Task: estimate the HSE06 on r2SCAN geometries result for an O atom (bonded to 2 Ga and 2 Zn; 3.67 Å from the defect) at an O vacancy holding one H (charge +1; as H on metal; the missing O was bonded to 3 Ga and 1 Zn; nearest metals Ga at 1.8 Å, Ga at 2.0 Å, Ga at 2.4 Å, Zn at 2.6 Å and Ga at 3.6 Å) in amorphous In-Ga-Zn oxide (In:Ga:Zn = 1:4:1) (remark: such values missed their lab check; a learned potential made the glass).
Answer: ¹⁷O QCC (C_Q) -2.23 MHz

Task: estimate the LAK on r2SCAN geometries result for an O atom (bonded to 3 In and 1 Ga at 1.97 to 2.27 Å) in amorphous indium gallium zinc oxide with an atomic ratio of In:Ga:Zn = 1:2:1 (undefected host, quenched structure no. 8) (remark: such values missed their lab check; a learned potential made the glass).
Answer: ¹⁷O QCC (C_Q) -2.20 MHz

Q: What does LAK on r2SCAN geometries give for an O atom (bonded to 3 In and 1 Zn at 2.02 to 2.32 Å) in amorphous In-Zn oxide (In:Zn = 5:1) (defect-free, quenched sample 5) (remark: such values missed their lab check; a learned potential made the glass)?
A: The ¹⁷O QCC (C_Q) is -1.65 MHz.

Q: What does r2SCAN with semicore states give for an O atom (bonded to 2 In and 1 Ga at 1.85 to 2.24 Å) in amorphous In-Ga-Zn oxide (In:Ga:Zn = 3:2:1) (defect-free, quenched sample 4) (remark: such values missed their lab check; a learned potential made the glass)?
A: The ¹⁷O QCC (C_Q) is 5.06 MHz.

Task: estimate the r2SCAN with semicore states result for an O atom (bonded to 4 Zn at 1.93 to 2.09 Å) in amorphous ternary oxide containing indium and zinc in a mole ratio of 1 to 5 (undefected host, quenched structure no. 5) (remark: such values missed their lab check; a learned potential made the glass).
Answer: ¹⁷O QCC (C_Q) -2.51 MHz

Q: What does r2SCAN with semicore states give for an O atom (bonded to 2 In and 1 Zn at 1.96 to 2.09 Å) in amorphous In-Ga-Zn oxide (In:Ga:Zn = 5:1:3) (defect-free, quenched sample 6) (remark: such values missed their lab check; a learned potential made the glass)?
A: The ¹⁷O QCC (C_Q) is 4.17 MHz.

Task: estimate the LAK on r2SCAN geometries result for an O atom (bonded to 1 In and 2 Zn; 3.94 Å from the defect) at an O vacancy (charge +2; the missing O was bonded to 1 In, 1 Ga and 1 Zn; nearest metals Zn at 1.8 Å, In at 2.3 Å, Ga at 2.5 Å, Ga at 3.5 Å and In at 4.0 Å) in low-density amorphous InGaZnO$_4$ (5.24 g/cm³) (remark: such values missed their lab check; a learned potential made the glass; includes a lasting rearrangement of the glass).
Answer: ¹⁷O QCC (C_Q) 5.05 MHz

Q: What does LAK on r2SCAN geometries give for an O atom (neighbours Zn at 1.88 Å (which has 4 O), Zn at 1.93 Å (3 O), In at 2.03 Å (5 O); 2.92 Å from the defect) at an O vacancy holding one H (charge -1; as H on metal; the missing O was bonded to 2 In and 2 Zn; nearest metals In at 2.0 Å, Zn at 2.0 Å, In at 2.1 Å, Zn at 2.3 Å and Ga at 3.4 Å) in amorphous indium gallium zinc oxide with an atomic ratio of In:Ga:Zn = 2:1:2 (remark: such values missed their lab check; a learned potential made the glass; it may ionize in a larger cell; metals trap two of the electrons, and in HSE06 such forms are almost never as stable as charge +1)?
A: The ¹⁷O QCC (C_Q) is 3.02 MHz and the quadrupolar asymmetry parameter η$_Q$ is 0.69.

Q: What does HSE06 on r2SCAN geometries give for an O atom (bonded to 3 Ga; 3.96 Å from the defect) at interstitial H (charge -1; as a hydroxyl; nearest metals Zn at 2.4 Å, Zn at 2.4 Å, Zn at 2.4 Å, Zn at 2.7 Å and Ga at 2.9 Å) in amorphous ternary oxide containing gallium and zinc in a mole ratio of 1 to 2 (remark: such values missed their lab check; a learned potential made the glass; it may ionize in a larger cell; metals trap two of the electrons, and in HSE06 such forms are almost never as stable as charge +1; includes a lasting rearrangement of the glass)?
A: The ¹⁷O QCC (C_Q) is 4.73 MHz.

Q: What does DFT-r2SCAN give for an O atom (bonded to 2 Ga and 1 Zn; 3.38 Å from the defect) at interstitial H (charge -1; as H on metal; nearest metals Zn at 1.7 Å, Zn at 1.7 Å, Zn at 2.8 Å, Zn at 3.1 Å and Ga at 3.2 Å) in amorphous ternary oxide containing gallium and zinc in a mole ratio of 1 to 1 (remark: such values missed their lab check; a learned potential made the glass; usually not the lowest form at this charge)?
A: The ¹⁷O QCC (C_Q) is 5.48 MHz and the quadrupolar asymmetry parameter η$_Q$ is 0.65.

Q: What does HSE06 on r2SCAN geometries give for an O atom (bonded to 4 In; 3.45 Å from the defect) at interstitial H (charge -1; as H on metal; nearest metals In at 1.9 Å, In at 2.0 Å, In at 2.9 Å, In at 3.3 Å and In at 3.4 Å) in In$_2$O$_3$ (amorphous) (remark: such values missed their lab check; a learned potential made the glass; the structure isn't a minimum in HSE06; usually not the lowest form at this charge)?
A: The ¹⁷O QCC (C_Q) is 2.75 MHz.

Q: What does LAK on r2SCAN geometries give for an O atom (bonded to 4 Zn; 2.98 Å from the defect) at an O vacancy (charge 0; the missing O was bonded to 4 Zn; nearest metals Zn at 1.5 Å, Zn at 1.5 Å, Zn at 1.9 Å, Zn at 2.4 Å and Zn at 3.4 Å) in amorphous ternary oxide containing gallium and zinc in a mole ratio of 1 to 5 (remark: such values missed their lab check; a learned potential made the glass)?
A: The ¹⁷O QCC (C_Q) is -1.79 MHz.

Q: What does LAK on r2SCAN geometries give for an O atom (bonded to 4 In; to 2 In and 1 Ga without the defect; 2.53 Å from the defect) at interstitial H (charge -1; as H on metal; nearest metals Ga at 1.8 Å, In at 1.9 Å, In at 3.0 Å, In at 3.6 Å and In at 3.7 Å) in amorphous In-Ga oxide (In:Ga = 1:1) (remark: such values missed their lab check; a learned potential made the glass; usually not the lowest form at this charge; includes a lasting rearrangement of the glass; the sign means little, as η is near 1)?
A: The ¹⁷O QCC (C_Q) is -1.11 MHz.

Task: estimate the LAK on r2SCAN geometries result for an O atom (bonded to 1 In and 3 Ga; 3.80 Å from the defect) at an O vacancy holding two H (charge 0; as two H on metals; the missing O was bonded to 2 Ga; nearest metals Ga at 1.7 Å, Ga at 1.9 Å, Ga at 2.6 Å, In at 3.4 Å and In at 3.5 Å) in amorphous ternary oxide containing indium and gallium in a mole ratio of 1 to 2 (remark: such values missed their lab check; a learned potential made the glass; includes a lasting rearrangement of the glass).
Answer: ¹⁷O QCC (C_Q) -1.76 MHz

Task: estimate the LAK on r2SCAN geometries result for an O atom (bonded to 3 Ga; 3.33 Å from the defect) at an O vacancy (charge 0; the missing O was bonded to 4 Ga; nearest metals Ga at 2.0 Å, Ga at 2.1 Å, Ga at 2.3 Å, Ga at 2.3 Å and Ga at 3.1 Å) in Ga$_2$O$_3$ (amorphous) (remark: such values missed their lab check; a learned potential made the glass).
Answer: ¹⁷O QCC (C_Q) 5.75 MHz

Q: What does LAK on r2SCAN geometries give for an O atom (bonded to 4 In; to 3 In without the defect; 2.70 Å from the defect) at interstitial H (charge -1; as H on metal; nearest metals In at 1.8 Å, In at 2.2 Å, In at 2.8 Å, Ga at 3.6 Å and In at 3.6 Å) in amorphous indium gallium zinc oxide with an atomic ratio of In:Ga:Zn = 3:1:1 (remark: such values missed their lab check; a learned potential made the glass; the structure isn't a minimum in HSE06; usually not the lowest form at this charge; includes a lasting rearrangement of the glass)?
A: The ¹⁷O QCC (C_Q) is 5.67 MHz.